Task: estimate the r2SCAN+rVV10 result for Tl2PbTe2 (space group R-3m).
Answer: theoretical bandgap 0.06 eV

Task: estimate the HSE06 result for La2HfO4Cl2 (space group I4/mmm).
Answer: theoretical bandgap 5.30 eV

Task: estimate the r2SCAN+rVV10 result for BaHPO4·H2O (space group P1).
Answer: theoretical bandgap 5.86 eV

Q: What does HSE06 give for Fr₂SeBr₆ (space group Fm-3m)?
A: The theoretical bandgap is 2.55 eV.

Q: What does HSE06 give for TlCo₃TeO₈ (space group R-3m)?
A: The theoretical bandgap is 3.01 eV.

Q: What does r2SCAN+rVV10 give for GeH₃AsO₆ (space group P1)?
A: The theoretical bandgap is 4.19 eV.

Task: estimate the PBE result for CrMo₃F₁₂ (space group R-3).
Answer: theoretical bandgap 0.87 eV

Q: What does HSE06 give for AgHgOBr (space group P2₁/c)?
A: The theoretical bandgap is 1.78 eV.